DFT results

With HSE06 hybrid DFT, we obtain for B on Ga's site in alpha-Ga2O3 [R-3c] (charge +4, B relaxed off the site) (remark: rough, as an atom is too loosely held to be harmonic) a smallest eigenvalue of the on-site force-constant matrix of B of 18.0 eV/Å², an intermediate principal value of the onsite force-constant tensor Φii of the boron atom of 34.3 eV/Å² and an on-site force constant of B along the stiffest direction of 44.3 eV/Å².